With HSE06 + one-dimensional multiphonon theory, we obtain for a V_N center in c-BN (net spin 1 μB at charge 0 and 0 μB at charge -1) (remark: other routes probably dominate; such values missed their lab check badly, and real capture can be far faster) a direct MPE hole capture cross section at 150 K (initial charge -1) of 5e-23 cm², a direct MPE hole capture cross section at 450 K (initial charge -1) of 1.4e-22 cm², a direct multiphonon hole capture coefficient at room temperature for the defect in charge state -1 of 6.3e-16 cm³/s and an activation energy of the hole capture cross section near 300 K for charge state -1 of 0.03 eV. Calculations on vanadium (V, which isn't a vacancy) on Zn's site in wurtzite ZnO (P63mc) (net spin 1 μB at charge +2 and 2 μB at charge +1) with HSE06 + one-dimensional multiphonon theory (remark: other routes probably dominate; such values missed their lab check badly, and real capture can be far faster) yield a direct MPE hole capture cross section at 150 K (initial charge +1) of 1.2e-21 cm², a direct MPE hole capture cross section at 450 K (initial charge +1) of 2.2e-20 cm², a direct multiphonon hole capture coefficient at room temperature for the defect in charge state +1 of 7.9e-14 cm³/s and an activation energy of the hole capture cross section near 300 K for charge state +1 of 0.06 eV.